{"compound": "tetragonal potassium uranate", "space_group": "I4/mmm", "system": "Sm incorporated on the U sublattice (Sm_{U}), growth conditions giving the lowest defect formation energy", "method": "r2SCAN with HSE06 band edges", "E_form (E_F at midgap) [eV]": 2.35}
{"compound": "orthorhombic yttrium orthovanadate", "space_group": "Cmcm", "system": "vanadium-on-Y antisite defect, growth conditions giving the lowest defect formation energy", "method": "r2SCAN with HSE06 band edges", "E_form (E_F at midgap) [eV]": 0.40}
{"compound": "rhombohedral ScKO2", "space_group": "R-3m", "system": "K-on-Sc antisite defect (K_{Sc}), growth conditions giving the lowest defect formation energy", "method": "r2SCAN with HSE06 band edges", "remark": "further charges may be stable", "E_form (E_F at midgap) [eV]": 0.51}
{"compound": "BiScO3", "space_group": "R3c", "system": "Fe on Sc's site, in the growth that favours it most", "method": "r2SCAN with HSE06 band edges", "remark": "further charges may be stable", "E_form (E_F at midgap) [eV]": 0.16}
{"compound": "cubic Al5Bi3O12", "space_group": "Ia-3d", "system": "Si incorporated on the Al sublattice (Si_{Al}), 24d (0.38, 0, 0.25), at the defect's most favourable chemical potentials", "method": "r2SCAN with HSE06 band edges", "E_form (E_F at midgap) [eV]": 0.89}
{"compound": "tetragonal PtLa2BaO5", "space_group": "P4/mbm", "system": "La-on-Ba antisite defect (La_{Ba}), growth conditions giving the lowest defect formation energy", "method": "r2SCAN with HSE06 band edges", "E_form (E_F at midgap) [eV]": 1.87}
{"compound": "cubic SnTiBa2O6", "space_group": "Fm-3m", "system": "Al incorporated on the Ti sublattice (Al_{Ti}), growth conditions giving the lowest defect formation energy", "method": "r2SCAN with HSE06 band edges", "E_form (E_F at midgap) [eV]": 0.37}
{"compound": "rhombohedral ordered Ba0.5Sr0.5O", "space_group": "R-3m", "system": "Cl incorporated on the O sublattice (Cl_{O}), growth conditions giving the lowest defect formation energy", "method": "r2SCAN with HSE06 band edges", "remark": "further charges may be stable", "E_form (E_F at midgap) [eV]": -0.43}